DFT results

## barium silver arsenide BaAg$_2$As$_2$ [I4/mmm, No. 139]
r2SCAN results
electric field gradient (EFG) V$_{zz}$ at barium nuclei: 1.03 ×10²¹ V/m²
Ba-site field-gradient asymmetry parameter: 0.00
size of the Ba NMR quadrupolar coupling C$_Q$: 5.88 MHz
frequency of the uppermost Ba NQR line: 2.94 MHz
electric field gradient (EFG) V$_{zz}$ at silver nuclei: -0.85 ×10²¹ V/m²
Ag-site field-gradient asymmetry parameter: 0.00

## yttrium scandium iridium germanide Y$_3$Sc$_3$IrGe$_2$ [Amm2, No. 38]
r2SCAN results
elastic stiffness constant C$_{11}$: 131 GPa
elastic stiffness constant C$_{12}$: 64.5 GPa
elastic stiffness constant C$_{13}$: 63.7 GPa
elastic stiffness constant C$_{22}$: 141 GPa
elastic stiffness constant C$_{23}$: 45.1 GPa
elastic stiffness constant C$_{33}$: 144 GPa

## Pu4Cl5F4 [I4/m]
r2SCAN results
absolute local spin moment on Pu including SOC: 4.81 Bohr magnetons
net μ$_{spin}$ (SOC): 22.45 μB per formula unit

## gold antimonide AuSb [Fm$\bar{3}$m, No. 225]
r2SCAN results
bulk modulus K: 94 GPa